{"compound": "Sr4GaTi2RuO12", "space_group": "C2/m", "method": "r2SCAN+U", "volume [Å³/atom]": 11.9}